At the HISS level, the vacancy-silicon pair (V<sub>C</sub>–Si<sub>C</sub>) in 4H-SiC (on the hexagonal site of C and the quasi-cubic site of C, net spin 1 μB at charge +1 and 0 μB at charge 0, in a metastable form at charge +1) shows a mass-weighted structural difference ΔQ = (Σ m<sub>i</sub> ΔR_i²)^½ between charge states +1 and 0 of 1.96 amu^½ Å and a maximum atomic displacement between charge states +1 and 0 of 0.22 angstrom.

At the DD-PBE0 on HSE06 geometries level, the phosphorus-nitrogen pair (P<sub>Si</sub>–N<sub>O</sub>) in zircon-type HfSiO<sub>4</sub> (charge -1, spin 1/2, about C1 symmetry, nucleus: Si with 4 O at 1.61 to 1.63 Å, 3.65 Å from the atom with the most spin) (remark: this charge is never the stable one; the isotropic part lacks core polarization) shows a ²⁹Si a<sub>iso</sub> of -0.63 MHz and an anisotropic part b of the silicon-29 hyperfine interaction (where A∥ = a + 2b) of -0.94 MHz.

According to HSE06 ΔSCF on r²SCAN+rVV10 geometries, an N atom (bonded to H, and to O and 2 Hf of the surface) of intact adsorbed NH on HfO<sub>2</sub>(-111) (monoclinic, hydroxylated, 2.3 terminal OH nm⁻² + 2.3 bridging OH nm⁻²) (coverage 0.76 per nm²) (remark: not checked against measurements) has a N 1s core-level shift with respect to N bound to 3 H atoms in gaseous NH<sub>3</sub> of -0.97 eV.

According to DFT (r2SCAN), interstitial argon diffusion in Ta<sub>2</sub>N (space group #162) (at the highest saddle for diffusion within the (001) plane, Ar next to 6 Ta and 4 N) has a lower vibrational energy ħω of Ar perpendicular to the migration path (host atoms fixed) of 33 meV and a higher Ar vibrational frequency ħω normal to the jump path in a rigid host lattice of 44 meV.

At the r²SCAN with HSE06 band edges level, the cobalt interstitial in HfZrO<sub>4</sub> (space group #2) (an ordered alloy, in the growth that favours it most, with chemical potentials relative to the elements of 0 eV for Co) (remark: a lower state may be missing; the defect may not keep this charge in a larger cell; an unsure finite-size correction; not checked against measurements) shows a formation energy E<sub>f</sub> of the defect with charge +5 for a Fermi level at the top of the valence band of -4.55 eV.

At the r²SCAN molecular dynamics level, the recoil ejection of Cl from the surface of initially bare Mo(110), then modified (added Cl: 1.2 per nm²) (kick along the outward normal to the Cl atom, which has 3 Cl-Mo bonds to the surface and is outermost, 0.84 nm² cell at 0 K, one trajectory after a recoil of 4.639 eV) shows a Cl restoring force (t = 10.36 fs) of 1.94 eV/Å, a Cl restoring force (t = 22.64 fs) of 1.93 eV/Å, a Cl restoring force (t = 37.2 fs) of 1.53 eV/Å, a Cl restoring force (t = 51.69 fs) of 1.10 eV/Å, a Cl restoring force (t = 72.54 fs) of 0.64 eV/Å and a Cl restoring force (t = 97.24 fs) of 0.37 eV/Å.

At the HSE06+D3(BJ)//r²SCAN+rVV10 level, a single B adatom on monolayer WSe2 (remark: not checked against measurements; the adatom is metastable, as it's lower once it enters or rearranges the surface) shows an adatom binding energy relative to the free atom (negative = bound) of -2.140 eV.

According to RPBE, ZrO<sub>2</sub> (space group #14) (baddeleyite structure, axes a < b < c, β = 99°, in shear on (011) along [100], other stresses relaxed) (remark: the same calculation in r2SCAN missed its lab check; the functionals may not fail in the same way) has an ideal shear strength (ISS) taken as the first peak in true stress of 5.75 GPa.